Calculated properties

- Ta5Ti (P21/m, no. 11), substitutional Mo on the Ti site, 1 in 4: HSE06 hybrid DFT substitution energy -0.68 eV